r2SCAN predicts that Fe2CuGe2 [Pnma] has a shear elastic modulus of 58 GPa and a Young's modulus of elasticity of 151 GPa. r2SCAN predicts that Sc2CoCuSn2 [P3m1] has a V/N of 18.9 Å3/atom. r2SCAN gives a Hf4IrAg(001) slab [P4/mmm] a surface formation energy of 1.52 J/m2. isotropic Eliashberg theory in r2SCAN predicts that Pr2Ni2In [P4/mbm] has a superconducting critical temperature T_c from the isotropic Eliashberg equations of 1.0 K. r2SCAN+rVV10 predicts that a Ba2Ag2Sn(31-1) slab [C2/c] has a surface formation energy of 0.67 J/m2. r2SCAN predicts that N-Nb2O5 [C2/m] has a CBM effective mass of 0.75 m_0. Experimentally, Nb2O5 (phase not stated) has an electron mass of 3 m_e (density-of-states). r2SCAN's bands fitted to HSE06's (with spin-orbit coupling) gives GaAlSnTe [Cc] an input bandgap (HSE06+SOC) of 1.04 eV. r2SCAN+rVV10 predicts that SnV4O12 [P-1] has a mass density of 4.28 g/cm3, an E_compound − E_competing phases of 33 meV per atom and a cohesive energy of the solid of 5.75 eV/atom. r2SCAN predicts that CaB2O4 [Pbcn] has a mass density of 2.72 g/cm3, an E_compound − E_competing phases of 17 meV per atom and a cohesive energy of the solid of 6.58 eV/atom. Experiment gives CaB2O4 (Pbcn) a density of 2.702 g/cm³ (I). an optimally tuned hybrid with spin-orbit coupling predicts that Ag2Al2Te3Se [C2] has a calculated electronic band gap of 2.41 eV. HSE06 gives NaCaYMoO6 [P2_1] a calculated minimum vertical gap between the valence and conduction bands of 4.16 eV. r2SCAN gives MnBrF [Pmmn] a max. atomic moment of 4.15 μ_B, a saturation magnetization of 0.00 T and an energy by which FM order is favored over the best competing order of -29 meV per magnetic atom. r2SCAN gives SbP3O9 [Cc] a high-frequency dielectric constant of 2.71, a frequency of the lowest Γ-point optical mode of 44 cm^-1, a highest zone-centre phonon wavenumber with the longitudinal-optical (LO) correction of 1328 cm^-1 and a mean polar phonon frequency of 109 cm^-1. r2SCAN+rVV10 gives HgTi5S8 [C2/m] (remark: the magnetic order is undecided) a max. atomic moment of 0.46 μ_B, a saturation magnetization of 0.00 T, a magnitude of the spin polarization at the Fermi level of 0.00 % and an energy by which FM order is favored over the best competing order of -4 meV per magnetic atom. Boltzmann transport at a constant relaxation time (r2SCAN's bands fitted to HSE06's, with spin-orbit coupling) gives kesterite Ag2ZnGeS4 (temperature: 600, bands: hse06, doping: 19) a thermopower at n = 10¹⁹ cm⁻³ and T = 600 K within the constant scattering time approximation of -193 μV/K, an electron conductivity effective mass at 600 K and a carrier concentration of 10¹⁹ cm⁻³ of 0.23 m_0, a Fermi surface complexity factor at an electron concentration of 10¹⁹ cm⁻³ and 600 K of 0.8, a peak thermoelectric power factor (PF) for electrons at 600 K with a constant relaxation time of 10 fs of 4.9 μW/(cm K²), a maximum n-type power factor along the best axis at 600 K (τ = 10 fs) of 4.9 μW/(cm K²) and a best-to-worst-axis S²σ ratio at 600 K, at the electron concentration that maximises the best-axis S²σ of 1.0. DD-r2SCANH predicts that BN [P63/mmc] has a calculated electronic band gap of 5.97 eV. Experiment gives it a band gap of 6.0 eV (hexagonal). r2SCAN predicts that La3Cu3Bi4 [I-43d] has a maximum electromechanical coupling coefficient k_t² of 0.483 %, a maximum longitudinal piezoelectric coefficient d_33 of 4.7 pC/N, an e_33,max of 0.41 C/m², a maximum effective transverse piezoelectric coefficient e31,f of 0.38 C/m², a maximum longitudinal piezoelectric voltage coefficient of 16.7 mV m/N and a highest thin-film figure of merit for energy harvesting (e31,f²/ε) of 0.5 GPa. r2SCAN gives Mn3Au11 [C2/m] a V/N of 17.0 Å3/atom. a model fitted to full electron-phonon transport (PBEsol, on bands fitted to HSE06's, with spin-orbit coupling) gives MoTe2 [R3m] a maximum p-type power factor (direction-averaged, from a model fitted to full matrix elements) of 7.1 μW/(cm K²). r2SCAN predicts that Th3AsN3 [R-3] has a heat of formation of -1.82 eV/atom. r2SCAN predicts that YIr2O6 [P-31m] has a phonon mean free path at 50% cumulative lattice thermal conductivity at 300 K (BTE, r2SCAN) of 33.0 nm and a τ_4ph⁻¹/τ_tot⁻¹ for heat-carrying modes (r2SCAN-BTE, T = 300 K) of 3.3 %. Boltzmann equation in r2SCAN gives Ca3GdTe4 [Pmmm] (remark: without scattering by electrons or spins; metallic, and in good metals electrons carry most of the heat; the lattice part leaves out scattering by electrons, so may be too high) a max/min LTC anisotropy at 300 K (DFT-r2SCAN + BTE) of 1.47, a minimum over directions of the lattice thermal conductivity κ_l at 300 K from r2SCAN Boltzmann transport of 7.61 W/(m K) and an avg. lattice thermal conductivity (LTC) at 300 K with the r2SCAN meta-GGA of 8.8 W/(m K). HSE06, on the structure from r2SCAN, of the electrons alone, at long wavelengths predicts that Ba3Sc2F12 [Immm] has a Δn (HSE06) of 0.030 and a refractive index from the HSE06 hybrid functional of 1.476. DD-r2SCANH predicts that Al2TiO5 [Pnma] has an offset of the lowest direct gap above the band gap computed with DD-r²SCANH of 0.00 eV.